Calculated properties

amorphous phase of In-Ga-Zn-O with 2:3:1 cation stoichiometry, H on metal at an O vacancy holding one H (charge +1); HSE06 on r2SCAN geometries (remark: such values missed their lab check, which had only other elements; a learned potential made the glass; some sites include a lasting rearrangement of the glass); ²H nuclear quadrupole coupling constant C_Q (mean absolute value, 6 sites) 0.080 MHz; minimum magnitude of the ²H quadrupolar coupling constant C_Q over 6 sites 0.063 MHz; unsigned quadrupolar coupling C_Q of the ²H nucleus, greatest value among 6 sites 0.102 MHz; site-to-site variation in the absolute ²H quadrupole coupling constant C_Q (1σ, 6 sites) 0.016 MHz
low-cristobalite SiO2(101) (single-silanol coverage: 4.9 nm⁻²), band of the antisymmetric C-H stretch of CH3 bonded to N (the 2nd highest in wavenumber of 3 such; one mode per cell) at the reacting site after the step O-H* + Mo(NtBu)2(NMe2)2 → O-Mo(NtBu)2(NMe2)* + HNMe2, A_cell = 1.6 nm²; PBEsol (remark: such values missed their lab check in r2SCAN+rVV10; the product may have lower forms); vibrational frequency in the harmonic approximation 3029 cm⁻¹
Ru(0001)-(2×2) with 0.25 ML of O in hcp sites, Si atom (bonded to 2 H and 2 Cl) of intact adsorbed SiH2Cl2, 0.99 nm⁻² coverage; RPBE ΔSCF on r2SCAN+rVV10 geometries (remark: not checked against measurements; at best metastable, as a reacted form is lower); Si 2p3/2 core-level shift relative to Si bonded to 2 H and 2 Cl in gas-phase SiH2Cl2 after adding the work function of the adsorbate-free surface -1.79 eV
MoI2* dissociation to MoI* and I* on the Mo/N termination of β-Mo2N(001); r2SCAN+rVV10//rev-vdW-DF2 (remark: the same calculation in rev-vdW-DF2 missed its lab check; the program warned about an electronic state); barrier height from the adsorbed reactant to the transition state 0.11 eV
reaction acac* → CH3C(CH)O* + CH3CO* on Cu(111), acac: acetylacetonate; harmonic transition-state theory on r2SCAN+rVV10//rev-vdW-DF2 (remark: the same calculation in rev-vdW-DF2 missed its lab check on barriers); log10 k_fwd (s⁻¹) at 200 °C -0.7; log10 k_fwd (s⁻¹) at 300 °C 1.5; log10 k_fwd (s⁻¹) at 400 °C 3.1; log10 of the backward rate constant in site⁻¹ s⁻¹ at 300 °C and unit coverages 9.2
ZnO in the NaCl (B1) structure containing 33.3% calcium on the metal sites, zero stress, one Zn32Ca16O48 special quasirandom structure (SQS); r2SCAN+rVV10 (remark: not checked against measurements); a lattice parameter 4.442 Å
Al3Sc [Pm-3m, #221], solute Cr atoms, element-rich limits at μi = μi(pure element) or where a vacancy formation energy reaches zero, other compounds neglected; PBEsol on r2SCAN geometries (remark: the same calculation in r2SCAN missed its lab check); equilibrium Ea for Al-vacancy-assisted diffusion from the ground-state site, Al-rich 3.68 eV; equilibrium Ea for Al-vacancy-assisted diffusion from the ground-state site, Sc-rich 2.27 eV
amorphous phase of In-Ga-Zn-O with 1:2:1 cation stoichiometry, Ga atom (bonded to 4 O; 3.58 Å from the defect) at an O vacancy (charge +2; the missing O was bonded to 1 In, 2 Ga and 1 Zn; nearest metals Ga at 2.4 Å, Zn at 2.5 Å, In at 2.5 Å, Ga at 2.8 Å and Ga at 3.6 Å); LAK on r2SCAN geometries (remark: such values missed their lab check; a learned potential made the glass; the sign means little, as η is near 1); ⁷¹Ga quadrupolar coupling constant C_Q 19.2 MHz
Sn atom occupying an Ta site in amorphous Ta50N32O18, averaged over the different sites; RPBE on r2SCAN geometries (remark: not checked against measurements; a learned potential made the glass; only 2 sites gave a value; sites were chosen for an easy hop of the host's atom); energy barrier for hopping into an adjacent Ta vacancy 0.78 eV; activation energy offset from tantalum self-diffusion by vacancy hopping (migration energy difference minus vacancy binding energy) -0.81 eV
atomic H adsorbed on Si-terminated CoSi2(111) precovered with 16.1 Si per nm², lateral cell area: 1.12 nm²; optB88-vdW//rev-vdW-DF2 (remark: the same calculation in rev-vdW-DF2 missed its lab check on clean surfaces); formation energy relative to H2(g) -0.41 eV; ΔE_ads relative to the clean surface (positive = weaker adsorption) -0.10 eV
the gas-phase abstraction Ru(CH2CHCHCH2)(PhEt) + CH3 → Ru(cyclo[C(CH2CH2)CHCHCHCHCH])(CH2CHCHCH2) + CH4, PhEt: ethylbenzene; ωB97M-V//ωB97X-D3(BJ) (remark: this method missed its lab check on activation energies); activation enthalpy at 298 K relative to the separated reactants on the doublet surface 54.5 kJ/mol
SiCO glass without hydrogen (carbon content 9 at.%, represented by Si42C10O64), one Ar atom; transition-state theory on r2SCAN+rVV10 (remark: not checked against measurements; the glass is a bond-switching model; uncertain by an order of magnitude or more; a real film may be far more permeable; in some cells the top is approximate, as no saddle converged); base-10 logarithm of the dilute-gas permeability P in mol/(m s Pa) at 200 °C, median across 5 cells -23.9; base-10 logarithm of the dilute-gas permeability P in mol/(m s Pa) at 400 °C, median across 5 cells -21.0; base-10 logarithm of the dilute-gas permeability P in mol/(m s Pa) at 900 °C, median across 5 cells -18.0
gaseous GeF2(OH), name: difluoro(hydroxo)germanium; B2GP-PLYP-D3(BJ)//ωB97X-D3(BJ) (remark: not checked against measurements); IE_v 10.49 eV; adiabatic ionisation potential (AIP) 9.19 eV; vertical electron affinity (VEA) 2.41 eV; AEA 3.30 eV; VDE (anion) 4.10 eV
amorphous oxide of Ga and Zn in the atomic ratio 1:5, metal with the most spin at an O vacancy (charge +1); HSE06 on r2SCAN geometries (remark: not checked against measurements; a learned potential made the glass; the isotropic part lacks core polarization; such forms are almost never the stable ones; some sites may ionize in a larger cell); isotropic ⁶⁷Zn hyperfine coupling (mean over 14 sites where that is Zn) 303 MHz; isotropic ⁶⁷Zn hyperfine coupling (lowest of 14 sites where that is Zn) 150 MHz; isotropic ⁶⁷Zn hyperfine coupling (highest of 14 sites where that is Zn) 547 MHz; scatter (1σ) of the isotropic ⁶⁷Zn hyperfine coupling (over 14 sites where that is Zn) 113 MHz
aqueous half-reaction [Ir(NH3)4(H2O)2]⁴⁺ + e⁻ ⇌ [Ir(NH3)4(H2O)2]³⁺; ωB97M-V/C-PCM//B3LYP-D4 with no outer waters and a literature proton hydration energy (remark: the same calculation in ωB97M-V/SMD missed its lab check); standard half-cell reduction potential versus SHE 3.62 V
O vacancy in a stack of orthorhombic Hf0.5Zr0.5O2 between TiN(111) electrodes, interface 1, 6.8 Å between the site and the outermost electrode plane, in o-phase Hf0.5Zr0.5O2, nearest neighbours 1 Hf and 2 Zr, 6.3·10¹³ cm⁻²; r2SCAN (remark: one site in one model); Bader electron transfer from the defect to the electrode 0.02; smallest zirconium–hafnium distance spanning the vacancy 3.36 Å
elementary step CHC(C)O* + O* → CC(C)O* + OH* on Mo(111); harmonic transition-state theory on RPBE//rev-vdW-DF2; log10 k_fwd (s⁻¹ per site, unit coverages) at 200 °C -2.3; log10 k_fwd (s⁻¹ per site, unit coverages) at 300 °C 0.4; log10 k_fwd (s⁻¹ per site, unit coverages) at 400 °C 2.3; log10 of the backward rate constant in site⁻¹ s⁻¹ at 300 °C and unit coverages 7.6
polar orthorhombic (Pca21) ZrO2 with Si on 6.25% of the cation sites, (001) film at -3% biaxial strain, one quasi-random Zr30Si2O64 cell, uniform polarization reversal with the polar and spacer layers swapping roles; r2SCAN (remark: the same calculation in r2SCAN+rVV10 missed its lab check; real films switch at far lower fields); Ec,int from the path's maximum slope, forward direction 14.2 MV/cm; ideal coercive field from the steepest point of the switching energy profile, backward 14.1 MV/cm
diamond cubic Si [Fd-3m, #227], Al_Si–Zn_Si, charge 0, spin 1/2, about Cs symmetry, nucleus: Si with 1 Zn at 2.32 Å and 3 Si at 2.33 to 2.36 Å, 4.06 Å from the atom with the most spin; DD-PBE0 on HSE06 geometries (remark: the cell is far too small for this state; rough, as it's sensitive to the k-mesh; the isotropic part lacks core polarization); ²⁹Si a_iso 9.09 MHz; anisotropic ²⁹Si hyperfine constant b (A∥ = a + 2b) -1.41 MHz
surface formed by adsorbing 10.6 I per nm² on clean NiSi(010) (Miller indices in the Pnma cell whose shortest axis is b), reaction HI(g) → I(surface) + 1/2 H2(g), A = 1.13 nm² per surface cell; rev-vdW-DF2//r2SCAN+rVV10 (remark: not checked against measurements; a rebuilt layer, which a real surface needn't reach; the starting surface has a lower form); cumulative average reaction energy up to this coverage, starting from zero -1.00 eV
amorphous SiBCN containing 8 atomic percent hydrogen (modeled as Si28B24N54C8H10), reaction Si-N + H2 → Si-H + H-N of one molecule with one Si-N bond, for a single 1.86 Å bond selected for its low transition-state energy, attacked Si coordinated by 3 N and 1 C, leaving N by 3 Si at 107° and 119° to that bond; r2SCAN+rVV10 (remark: barely checked against measurements; the glass is a bond-switching model; this glass's gap and easiest reactions may be those of defects; probably about 0.2 eV too low, to judge by coupled cluster on molecules); transition-state energy relative to the gas-phase molecule and pristine glass 0.97 eV; E_act with respect to the molecule's most favorable state next to the bond 0.97 eV
beta-Ga2O3 [C2/m], F on O's site next to a vacancy of Ga, charge 0, spin 1, on the Ga site with 4 O at a mean 1.84 Å and the O site with 3 Ga at a mean 1.91 Å, about C1 symmetry, nucleus: O with 3 Ga at 1.87 to 2.01 Å, 3.18 Å from the atom with the most spin; r2SCAN on HSE06 geometries (remark: in a test radical the isotropic part was over 25% off the all-electron value); isotropic hyperfine parameter a for ¹⁷O -38.4 MHz; ¹⁷O axial hyperfine parameter b with A∥ = a + 2b -38.6 MHz
SiClF2 on Si-terminated Mo5Si3(110); RPBE//rev-vdW-DF2 (remark: the same calculation in rev-vdW-DF2 missed its lab check); E_form using HF, SiH4, HCl and H2 gases as references -3.18 eV
4H-SiC, K_i, in the energetically most favorable arrangement on its migration route; PBEsol (remark: depends on the cell's size; not checked against measurements); relaxation volume at charge +1, Fermi level at the top of the valence band 19.5 Å³; V_rel (q = +1, EF = CBM) 19.7 Å³